Within DFT-PBEsol, interstitial H at the Σ3 (112)[1-10] symmetric tilt grain boundary in diamond-cubic Si (charge state q = +1, one solute per 1.45 nm² of boundary) (remark: not checked against measurements; no finite-size charge correction) is found to have a ΔE_seg for the lowest-energy segregation site, bulk Si interstitial reference (negative = attractive) of -0.39 eV.